DFT results

We ran vdW-DF-C09 on HfPt2Si2 (I4/mmm) (remark: doubtful: it includes the strain energy of another functional's geometry) and found that its formation enthalpy is -0.72 eV per atom. When ZrSnS<sub>4</sub> (C2/c) is calculated with rev-vdW-DF2, the calculated smallest direct gap is 0.667 eV. We ran LDA on the (100) face of NbNiGe (Pnma) (6.2 Å thick) (remark: doubtful: it includes the strain energy of another functional's geometry) and found that its surface energy σ is 3.11 J m-2. We ran HSE06 on BaSrIrGa (R3m) and found that its calculated E<sub>gap</sub> is 0.00 eV. We ran PBEsol on RhCo<sub>6</sub>Pt (P4/mmm) and found that its volume per atom is 11.5 Å^3/atom. When the (11-20) face of ordered Sr<sub>0.5</sub>Ca<sub>0.5</sub>ZnSi (P-3m1) (6.3 Å thick) is calculated with BEEF-vdW, the work function φ is 4.02 eV. When the neutral Vac<sub>V</sub> defect (site 1 of 4) in TiTa<sub>3</sub>V<sub>8</sub> (P3m1) (36-site supercell, all Δμ = 0 relative to the elemental phases) is calculated with PET-OMat-S (machine-learned potential), the formation enthalpy is 2.50 eV. When the (110) surface of CdZnSSe (Pmn21) (14.0 Å film) is calculated with HISS, the EA is 3.86 eV. When WPt<sub>12</sub>Al<sub>3</sub> (P4/mmm) is calculated with r2SCAN, the density of states N(E) averaged over approximately E<sub>F</sub> ± 0.4 eV is 0.489 states/eV per atom. We ran HSE06+D3 on ScOI (C2/m) and found that its calculated smallest direct gap is 3.342 eV. When the (100) face of Pt<sub>4</sub>Cu<sub>5</sub> (I4/mmm) (7.9 Å thick) is calculated with PET-OMat-S (machine-learned potential), the surface energy σ is 1.86 J m-2. When the Ba<sub>Sr</sub> defect (4-fold site) in Sr<sub>3</sub>Mg<sub>2</sub> (P4/mbm) (1-in-18 replacement) is calculated with r2SCAN (remark: doubtful: the k-mesh, or the interpolation on it, may be too coarse), the unit cell dimension a is 9.229 Å, the cell length c is 5.048 Å and the average bond length at the dopant site (4 nearest neighbors) is 3.717 Å. When the neutral V<sub>Mo</sub> defect (site 3 of 3) in TiMo<sub>3</sub>C<sub>2</sub>N<sub>2</sub> (P3m1) (32-atom supercell) is calculated with HLE17, the density of states N(E) averaged over approximately E<sub>F</sub> ± 0.4 eV is 0.368 states/eV per atom, the DOS spin polarization near E<sub>F</sub> is 12.40 %, the net magnetic moment of the simulation cell (spin only) is 3.577 μ_B and the largest atomic spin magnetic moment is 0.708 μ_B. We ran PBEsol on the cubic ErAg2In(110) surface (Fm-3m, #225) (d_slab = 4.9 Å) and found that its average nearest-neighbor distance is 2.892 Å, its film thickness t from the outermost nuclear positions is 2.803 Å and its minimum nearest-neighbour distance is 2.861 Å. We ran r2SCAN on the (100) face of Sc<sub>4</sub>SbTe<sub>3</sub> (I4/mmm) (14.5 Å thick) and found that its work function φ is 3.36 eV. When Ba<sub>2</sub>Sr<sub>2</sub>S<sub>3</sub>O (I4/mmm) is calculated with HSE06, the bulk modulus B<sub>0</sub> is 51 GPa. We ran HSE06 on Na<sub>2</sub>CdSiSe<sub>4</sub> (I-42m) and found that its volume per atom is 24.2 Å^3/atom. We ran PBEsol on Y3Ga2SnGe (Cm) and found that its volume per atom is 22.6 Å^3/atom. When the (110) face of Y<sub>4</sub>AuAl<sub>3</sub> (P4/mmm) (5.0 Å thick) is calculated with HSE06, the calculated E<sub>gap</sub> is 0.00 eV. We ran AM05 on Sc<sub>4</sub>P<sub>3</sub>Se (Pm-3m) (remark: doubtful: it includes the strain energy of another functional's geometry) and found that its formation enthalpy is -1.63 eV per atom. When the (110) face of YZrCo<sub>2</sub> (P4/mmm) (4.5 Å thick) is calculated with HSE12s, the DOS spin polarization near E<sub>F</sub> is -50.20 % and the largest atomic spin magnetic moment is 1.800 μ_B. When a neutral Ti-on-Hf antisite in Hf4TiCN4 (I4/m) (30-atom cell) is calculated with r2SCAN, the density of states N(E) averaged over approximately E<sub>F</sub> ± 0.4 eV is 0.331 states/eV per atom. We ran PBEsol on Ca<sub>2</sub>CdPSb (Cmc2<sub>1</sub>) and found that its onset energy of strong light absorption (abs. coeff. 10/μm) is 1.738 eV, its reflectance (589 nm) is 43.18 %, its optical constant n at 589 nm is 4.553, its absorption index k at 589 nm is 1.103, its optical constant n at 193 nm is 1.080 and its absorption index k at 193 nm is 1.844. We ran r2SCAN on the Au<sub>Mg</sub> defect in MgZr<sub>4</sub>Cu (P4/mmm) (1-in-4 replacement) and found that its energy of substitution is -1.14 eV. When the (010) face of InGaS<sub>2</sub>Se (Cm) (5.7 Å thick) is calculated with HSE06, the EA is 3.87 eV. We ran HSE06 on the Er<sub>Y</sub> defect in Y<sub>2</sub>HfP<sub>3</sub> (P-3m1) (1-in-8 replacement) and found that its density of states N(E) averaged over approximately E<sub>F</sub> ± 0.4 eV is 0.271 states/eV per atom, its DOS spin polarization near E<sub>F</sub> is -31.96 %, its net magnetic moment of the simulation cell (spin only) is 2.527 μ_B and its largest atomic spin magnetic moment is 2.519 μ_B. We ran r2SCAN on the (001) face of PdAu<sub>3</sub>Sn<sub>6</sub> (P2<sub>1</sub>/c) (14.4 Å thick) (remark: doubtful: the cells may differ in a second way, such as a distortion that only some of them made, so their differences needn't come from the stated change) and found that its surface energy σ is 0.72 J m-2. When the La<sub>Ta</sub> defect (site 2 of 2) in 4Hb-TaSe<sub>2</sub> (1-in-12 replacement) is calculated with rVV10, the unit cell dimension a is 3.593 Å, the cell length c is 25.31 Å, the average bond length at the dopant site (6 nearest neighbors) is 2.944 Å and the relative change in volume per atom is 4.462 %. We ran HSE06 on BaCu6As2 (P4/mmm) and found that its density of states N(E) averaged over approximately E<sub>F</sub> ± 0.4 eV is 0.175 states/eV per atom. We ran r2SCAN on Cd<sub>4</sub>SnS<sub>4</sub>Se (R3m) and found that its volume per atom is 21.6 Å^3/atom. We ran HSE06 on the (001) face of cementite-type Cr<sub>3</sub>C (6.7 Å thick) and found that its calculated E<sub>gap</sub> is 0.00 eV. We ran OFR2 on Pb4S7O (R3) (remark: doubtful: it includes the strain energy of another functional's geometry) and found that its ΔH<sub>mix</sub> relative to PbO<sub>2</sub> (Pa-3) and PbS<sub>2</sub> (Pa-3) is 98.50 meV atom⁻¹.